{"compound": "PtMgO3", "space_group": "R3c, no. 161", "method": "r2SCAN meta-GGA", "Mg phonon band center [1/cm]": 347, "Pt phonon band center [1/cm]": 194, "O phonon band center [1/cm]": 497}
{"compound": "BaPb3-type yttrium trialuminide", "method": "r2SCAN meta-GGA", "Y phonon band center [1/cm]": 161, "Al phonon band center [1/cm]": 238}
{"compound": "BiGa2AlB4O12", "space_group": "C2, no. 5", "method": "r2SCAN meta-GGA", "Bi phonon band center [1/cm]": 102, "Ga phonon band center [1/cm]": 237, "Al phonon band center [1/cm]": 394, "B phonon band center [1/cm]": 902, "O phonon band center [1/cm]": 526}
{"compound": "InMnCa2O5", "space_group": "P21, no. 4", "method": "r²SCAN+U", "Ca phonon band center [1/cm]": 213, "Mn phonon band center [1/cm]": 266, "In phonon band center [1/cm]": 177, "O phonon band center [1/cm]": 392}
{"compound": "Cu2Sr3O5", "space_group": "Immm, no. 71", "method": "r2SCAN meta-GGA", "Sr phonon band center [1/cm]": 151, "Cu phonon band center [1/cm]": 217, "O phonon band center [1/cm]": 354}
{"compound": "PdBa4P2", "space_group": "I-42d, no. 122", "method": "r²SCAN+rVV10", "Ba phonon band center [1/cm]": 77, "Pd phonon band center [1/cm]": 62, "P phonon band center [1/cm]": 178}
{"compound": "MoCrO3", "space_group": "R-3, no. 148", "method": "r²SCAN+U", "Cr phonon band center [1/cm]": 311, "Mo phonon band center [1/cm]": 221, "O phonon band center [1/cm]": 479}
{"compound": "D022 Ni3V", "method": "r2SCAN meta-GGA", "V phonon band center [1/cm]": 225, "Ni phonon band center [1/cm]": 208}
{"compound": "CrZnP2O7", "space_group": "P-1, no. 2", "method": "r²SCAN+U", "Zn phonon band center [1/cm]": 161, "Cr phonon band center [1/cm]": 225, "P phonon band center [1/cm]": 645, "O phonon band center [1/cm]": 523}
{"compound": "HfNb3O6", "space_group": "R-3", "method": "r2SCAN meta-GGA", "Hf phonon band center [1/cm]": 163, "Nb phonon band center [1/cm]": 251, "O phonon band center [1/cm]": 446}
{"compound": "CuAsF7", "space_group": "Imma, no. 74", "method": "r2SCAN meta-GGA", "Cu phonon band center [1/cm]": 201, "As phonon band center [1/cm]": 345, "F phonon band center [1/cm]": 344}
{"compound": "FeB-type titanium monosilicide", "method": "r2SCAN meta-GGA", "Ti phonon band center [1/cm]": 250, "Si phonon band center [1/cm]": 344}
{"compound": "nickel digermanide", "space_group": "Cmce, no. 64", "method": "r2SCAN meta-GGA", "Ni phonon band center [1/cm]": 170, "Ge phonon band center [1/cm]": 154}
{"compound": "BaMo2O16P4", "space_group": "P21/c, no. 14", "method": "r²SCAN+U", "Ba phonon band center [1/cm]": 80, "Mo phonon band center [1/cm]": 261, "P phonon band center [1/cm]": 643, "O phonon band center [1/cm]": 510}
{"compound": "Sr4As2O", "space_group": "I4/mmm, no. 139", "method": "r²SCAN+rVV10", "Sr phonon band center [1/cm]": 112, "As phonon band center [1/cm]": 118, "O phonon band center [1/cm]": 313}
{"compound": "SrSc2S4", "space_group": "Pnma", "method": "r2SCAN meta-GGA", "Sr phonon band center [1/cm]": 116, "Sc phonon band center [1/cm]": 207, "S phonon band center [1/cm]": 232}
{"compound": "Sr2Pd2In", "space_group": "C2/c", "method": "r2SCAN meta-GGA", "Sr phonon band center [1/cm]": 101, "Pd phonon band center [1/cm]": 95, "In phonon band center [1/cm]": 108}
{"compound": "potassium arsenite", "space_group": "Pbcm, no. 57", "method": "r2SCAN meta-GGA", "K phonon band center [1/cm]": 132, "As phonon band center [1/cm]": 223, "O phonon band center [1/cm]": 402}
{"compound": "Ni7Ba2F18", "space_group": "P-1, no. 2", "method": "r²SCAN+U", "Ba phonon band center [1/cm]": 94, "Ni phonon band center [1/cm]": 238, "F phonon band center [1/cm]": 301}
{"compound": "Ca2SiSe4", "space_group": "Ama2", "method": "r²SCAN+rVV10", "Ca phonon band center [1/cm]": 149, "Si phonon band center [1/cm]": 373, "Se phonon band center [1/cm]": 138}
{"compound": "IrCaTeO6", "space_group": "P-31c, no. 163", "method": "r2SCAN meta-GGA", "Ca phonon band center [1/cm]": 202, "Ir phonon band center [1/cm]": 197, "Te phonon band center [1/cm]": 242, "O phonon band center [1/cm]": 462}
{"compound": "Ga2EuSi2O8", "space_group": "P-3, no. 147", "method": "r2SCAN meta-GGA", "Eu phonon band center [1/cm]": 86, "Ga phonon band center [1/cm]": 257, "Si phonon band center [1/cm]": 596, "O phonon band center [1/cm]": 491}
{"compound": "CrAlPdO6", "space_group": "P42nm, no. 102", "method": "r2SCAN meta-GGA", "phonon band center [1/cm]": 442, "Debye temperature from the first moment of the phonon density of states [K]": 849, "largest phonon band gap [1/cm]": 24, "ZPVE [meV per atom]": 82.3, "cV(298 K) [J/g·K]": 0.547}
{"compound": "La2ZnNiO6", "space_group": "R-3", "method": "r²SCAN+U", "La phonon band center [1/cm]": 129, "Zn phonon band center [1/cm]": 207, "Ni phonon band center [1/cm]": 361, "O phonon band center [1/cm]": 391}